DFT-LDA gives Y₅SiSe₅ (C2/m) (remark: doubtful: it includes the strain energy of another functional's geometry) a formation energy of -1.8 eV/atom.

vdW-DF-C09 predicts that Ca₄La (R-3m) (remark: doubtful: it includes the strain energy of another functional's geometry) has a formation energy of 0.1 eV/atom.